Ba5SrAg3 (#12)
functional: r2SCAN meta-GGA
nearest neighbours (Sr–Ag): 3.18 Å
nearest neighbours (Ba–Ag): 3.24 Å

ordered Sr2Ga0.5Al0.5 (#123)
functional: r2SCAN meta-GGA
nearest neighbours (Sr–Ga): 3.36 Å
nearest neighbours (Sr–Al): 3.41 Å

NbFeGe (#38)
functional: r2SCAN meta-GGA
nearest neighbours (Fe–Ge): 2.43 Å
nearest neighbours (Nb–Ge): 2.64 Å

Ta4Ru2N (#227)
functional: r2SCAN meta-GGA
nearest neighbours (Ta–N): 2.21 Å
nearest neighbours (Ta–Ru): 2.62 Å

HfZnPN (#166)
functional: r2SCAN meta-GGA
nearest neighbours (Hf–N): 2.11 Å
nearest neighbours (Zn–P): 2.32 Å

trirubidium phosphate (Rb3PO4) (#62)
functional: r2SCAN meta-GGA
nearest neighbours (P–O): 1.55 Å
nearest neighbours (Rb–O): 2.72 Å

FePdSi (#129)
functional: r2SCAN meta-GGA
nearest neighbours (Fe–Si): 2.37 Å
nearest neighbours (Pd–Si): 2.40 Å

Pr2RuOsP2O2 (#115)
functional: r2SCAN meta-GGA
nearest neighbours (Os–P): 2.33 Å
nearest neighbours (Ru–P): 2.33 Å
nearest neighbours (Pr–O): 2.35 Å

TiCr6Mn2 (#12)
functional: r2SCAN meta-GGA
nearest neighbours (Cr–Cr): 2.57 Å
nearest neighbours (Cr–Mn): 2.58 Å
nearest neighbours (Ti–Mn): 2.62 Å

ZnSnSbAs (#24)
functional: r2SCAN+rVV10
nearest neighbours (Zn–As): 2.48 Å
nearest neighbours (Zn–Sb): 2.61 Å
nearest neighbours (Sn–As): 2.66 Å

C32H22Cl2N2O4Pd (#2)
functional: r2SCAN+rVV10
nearest neighbours (H–O): 1.01 Å
nearest neighbours (H–C): 1.08 Å
nearest neighbours (C–O): 1.23 Å
nearest neighbours (N–C): 1.33 Å
nearest neighbours (C–C): 1.37 Å
nearest neighbours (N–Pd): 2.03 Å

BaAgAuS2 (Cmme)
functional: r2SCAN meta-GGA
nearest neighbours (Au–S): 2.34 Å
nearest neighbours (Ag–S): 2.74 Å
nearest neighbours (Ba–S): 3.20 Å

CsMn(CN)3 (#225)
functional: r2SCAN meta-GGA
nearest neighbours (C–N): 1.17 Å
nearest neighbours (Mn–C): 1.91 Å
nearest neighbours (Mn–N): 1.94 Å
nearest neighbours (Cs–N): 3.60 Å

Cs3PaSe8 (#121)
functional: r2SCAN+rVV10
nearest neighbours (Se–Se): 2.37 Å
nearest neighbours (Pa–Se): 2.82 Å
nearest neighbours (Cs–Se): 3.41 Å

SrPdPt2 (#166)
functional: r2SCAN meta-GGA
nearest neighbours (Pd–Pt): 2.70 Å
nearest neighbours (Sr–Pt): 3.13 Å
nearest neighbours (Sr–Pd): 3.15 Å

Cs2Sn2As2Se (#12)
functional: r2SCAN+rVV10
nearest neighbours (Sn–As): 2.70 Å
nearest neighbours (Sn–Se): 2.74 Å
nearest neighbours (Cs–Se): 3.50 Å